Computed values

| Compound | System | Functional | Remark | E$_{form}$ from 0.5 perovskite-type SrTiO$_{3}$ and 0.5 perovskite-type SrHfO$_{3}$ [meV per formula unit] |
|---|---|---|---|---|
| a (110) superlattice of perovskite SrTiO3 and SrHfO3 | 1 and 1 cation planes in turn, stress-free | DFT-PBEsol | not checked against measurements | 83.3 |